Simulation summary

Calculations on P on Si's site in AgCuHgSiS4 (space group I-4) (in the growth that favours it most) with r2SCAN with HSE06 band edges yield a formation energy with the Fermi level at midgap of 0.25 eV. Calculations on antisite Mg on the Hg sublattice (MgHg) in MgHg2S3 (space group Imm2, orthorhombic) (in the growth limit that most favours this defect) with r2SCAN+rVV10 with HSE06 band edges yield a formation energy with the Fermi level at midgap of 0.01 eV. With r2SCAN with HSE06 band edges, we obtain for substitutional Al on the Mg site (AlMg) in CaMg2N2 (calcium magnesium nitride) (space group P-3m1, trigonal) (in the growth limit that most favours this defect) a formation energy with the Fermi level at midgap of -0.12 eV. With r2SCAN+rVV10 with HSE06 band edges, we obtain for H in an interstitial position (H_i) in Cu2MgGeTe4 (space group I-42m, tetragonal) (in the growth limit that most favours this defect) a formation energy with the Fermi level at midgap of 1.78 eV. Calculations on As on Al's site in K3AlAs2 (space group P-1) (site 2i at 0.43 0.28 0.08, in the growth that favours it most) with r2SCAN+rVV10 with HSE06 band edges (remark: further charges may be stable) yield a formation energy with the Fermi level at midgap of 0.47 eV. Calculations on an As vacancy (VAs) in CuAu-ordered InAlAs2 (in the growth limit that most favours this defect) with r2SCAN+rVV10 with HSE06 band edges (remark: further charges may be stable) yield a formation energy with the Fermi level at midgap of 2.37 eV. Calculations on substitutional Cr on the Al site (CrAl) in Al4GeO8 (space group C2/m, monoclinic) (Wyckoff position 4i (0.46, 0, 0.29), at the chemical potential limit that most favours the defect) with r2SCAN with HSE06 band edges yield a formation energy with the Fermi level at midgap of 1.94 eV. Calculations on substitutional In on the Cd site (InCd) in Cd4Te3S (space group Pmn21, orthorhombic) (2a (0, 0.83, 0.46), allowed μi giving the lowest defect ΔHf) with r2SCAN+rVV10 with HSE06 band edges yield a formation energy with the Fermi level at midgap of -0.11 eV.